Calculated properties

| formula | symmetry | system | theory | remark | result |
|---|---|---|---|---|---|
| trigonal magnesium antimonide | #164 | -1% strain applied along the [11-20] axis | MACE-MPA-0 (machine-learned potential) | - | energy relative to the unstrained cell 0.361 meV/atom; uniaxial stress, positive in tension -0.432 GPa |
| tetragonal titanium diantimonide | #140 | biaxial ε∥ = +1.5%, (001) plane | GGA-PBEsol | - | energy relative to the unstrained cell 5.716 meV/atom; mean in-plane stress, positive in tension 2.767 GPa |
| antifluorite magnesium silicide | - | -1.5% strain applied along the [001] axis | PET-OMat-S (machine-learned potential) | - | energy relative to the unstrained cell 1.719 meV/atom; uniaxial stress, positive in tension -1.671 GPa |
| tetragonal platinum(II) sulfide | #131 | -2.25% strain along [001], no Poisson relaxation | GFN1-xTB (tight binding) | doubtful: it relaxed to a cell whose proportions differ from the given one's by over 8% | energy relative to the unstrained cell 7.389 meV/atom; uniaxial stress, positive in tension -5.847 GPa |